PBEsol run on CaNi2O5 (space group Pmmn) finished: average DOS within approximately ±0.4 eV of the Fermi level = 0.536 states/eV per atom, spin polarisation in the vicinity of the Fermi level = -18.87 %, largest local spin magnetic moment μ_spin = 0.505 μB
HSE06 run on HfAuZn4 (space group P6/mmm, hexagonal), neutral gold vacancy, 36-atom cell finished: average DOS within approximately ±0.4 eV of the Fermi level = 0.306 states/eV per atom
r²SCAN run on ScTiCu4GaAl (space group P4/mmm, tetragonal), neutral aluminum vacancy, 32-atom cell finished: average DOS within approximately ±0.4 eV of the Fermi level = 0.363 states/eV per atom
BEEF-vdW run on Hf5Ru4Zn (space group P4/mmm, tetragonal) finished: average DOS within approximately ±0.4 eV of the Fermi level = 0.335 states/eV per atom
r2SCAN+rVV10 run on K4PtP2 (space group R-3m) (remark: doubtful: a missing or small moment may come from starting with too little spin, or none) finished: average DOS within approximately ±0.4 eV of the Fermi level = 0.652 states/eV per atom
MS1 run on Pt17AuAg9 (space group I4mm, tetragonal) finished: average DOS within approximately ±0.4 eV of the Fermi level = 0.982 states/eV per atom
HSE06 run on Lu5Rh3 (space group P63/mcm, hexagonal), neutral rhodium on the lutetium site (8-fold site), 32-atom cell finished: average DOS within approximately ±0.4 eV of the Fermi level = 0.460 states/eV per atom
r²SCAN run on Y6ZnSe5 (space group C2/m, monoclinic), neutral native zinc interstitial, 36-atom cell finished: average DOS within approximately ±0.4 eV of the Fermi level = 0.368 states/eV per atom